First-principles data

| Formula | Space group | System | Theory | Remark | Result |
|---|---|---|---|---|---|
| tetragonal lead titanium oxide | - | molybdenum incorporated on the titanium sublattice | HSE06 | - | nearest-neighbour Mo–O distance, charge state +2 1.71 Å; off-centre displacement of the Mo atom at charge +2 0.15 Å; nearest-neighbour Mo–O distance, charge state +1 1.71 Å; off-centre displacement of the Mo atom at charge +1 0.08 Å; nearest-neighbour Mo–O distance, charge state 0 1.83 Å; off-centre displacement of the Mo atom at charge 0 0.17 Å |
| B-Ta2O5 | C2/c | Mo on Ta's site | DD-RSH-CAM | - | nearest-neighbour Mo–O distance, charge state -2 1.99 Å; off-centre displacement of the Mo atom at charge -2 0.12 Å; nearest-neighbour Mo–O distance, charge state -3 2.01 Å; off-centre displacement of the Mo atom at charge -3 0.24 Å |
| tetragonal BaTiO3 | P4mm | interstitial Mo | DD-RSH-CAM | the perfect host is probably unstable at 0 K | nearest-neighbour Mo–O distance, charge state +6 1.73 Å; nearest-neighbour Mo–O distance, charge state +5 1.81 Å; nearest-neighbour Mo–O distance, charge state +4 1.88 Å; nearest-neighbour Mo–O distance, charge state +3 1.95 Å; nearest-neighbour Mo–O distance, charge state +2 2.04 Å; nearest-neighbour Mo–O distance, charge state 0 2.06 Å |
| hexagonal La2O3 | P-3m1 | Mo on La's site | DD-RSH-CAM | - | nearest-neighbour Mo–O distance, charge state -3 2.09 Å; off-centre displacement of the Mo atom at charge -3 1.09 Å |
| Si2ON2 | Cmc21 | Mo on Si's site | r2SCAN | - | nearest-neighbour Mo–O distance, charge state -3 1.73 Å; off-centre displacement of the Mo atom at charge -3 0.82 Å |
| paratellurite (tellurium dioxide) | - | molybdenum incorporated on the tellurium sublattice | HSE06 | - | nearest-neighbour Mo–O distance, charge state -2 1.89 Å; off-centre displacement of the Mo atom at charge -2 0.24 Å |
| corundum-type gallia | - | molybdenum interstitial defect | r2SCAN | the guest may have taken a host atom's site | nearest-neighbour Mo–O distance, charge state +6 1.76 Å; nearest-neighbour Mo–O distance, charge state +5 1.81 Å; nearest-neighbour Mo–O distance, charge state +4 1.90 Å; nearest-neighbour Mo–O distance, charge state +3 2.04 Å |
| tetragonal zirconium oxide | - | molybdenum interstitial defect | r2SCAN | this charge state isn't settled | nearest-neighbour Mo–O distance, charge state +3 2.09 Å; nearest-neighbour Mo–O distance, charge state +2 2.12 Å |
| wurtzite BeO | P63mc | Mo on Be's site | HSE06 | - | nearest-neighbour Mo–O distance, charge state +1 1.88 Å; off-centre displacement of the Mo atom at charge +1 0.29 Å; nearest-neighbour Mo–O distance, charge state 0 1.97 Å; off-centre displacement of the Mo atom at charge 0 0.36 Å; nearest-neighbour Mo–O distance, charge state -1 2.04 Å; off-centre displacement of the Mo atom at charge -1 0.10 Å |
| rhombohedral PZT 50/50 | No. 160 | molybdenum incorporated on the zirconium sublattice | HSE06 | - | nearest-neighbour Mo–O distance, charge state +2 1.77 Å; off-centre displacement of the Mo atom at charge +2 0.05 Å; nearest-neighbour Mo–O distance, charge state +1 1.74 Å; off-centre displacement of the Mo atom at charge +1 0.05 Å; nearest-neighbour Mo–O distance, charge state 0 1.90 Å; off-centre displacement of the Mo atom at charge 0 0.10 Å |
| rhombohedral yttrium oxyfluoride | No. 166 | molybdenum interstitial defect | r2SCAN | this charge state isn't settled | nearest-neighbour Mo–O distance, charge state 0 2.27 Å |
| alpha-stannous oxide | - | molybdenum interstitial defect | DD-RSH-CAM | - | nearest-neighbour Mo–O distance, charge state +1 2.06 Å; nearest-neighbour Mo–O distance, charge state 0 2.06 Å |
| zircon-type hafnium orthosilicate | - | molybdenum incorporated on the hafnium sublattice | r2SCAN | - | nearest-neighbour Mo–O distance, charge state -4 2.16 Å; off-centre displacement of the Mo atom at charge -4 0.58 Å |
| tetragonal hafnium dioxide | No. 137 | molybdenum interstitial defect | r2SCAN | this charge state isn't settled | nearest-neighbour Mo–O distance, charge state 0 2.11 Å |
| ferroelectric lithium tantalate | No. 161 | molybdenum incorporated on the lithium sublattice | HSE06 | - | nearest-neighbour Mo–O distance, charge state +5 1.81 Å; off-centre displacement of the Mo atom at charge +5 0.14 Å; nearest-neighbour Mo–O distance, charge state +4 1.81 Å; off-centre displacement of the Mo atom at charge +4 0.17 Å; nearest-neighbour Mo–O distance, charge state +3 1.93 Å; off-centre displacement of the Mo atom at charge +3 0.18 Å |
| rutile titania | - | molybdenum incorporated on the titanium sublattice | DD-RSH-CAM | - | nearest-neighbour Mo–O distance, charge state -1 2.07 Å; off-centre displacement of the Mo atom at charge -1 0.00 Å |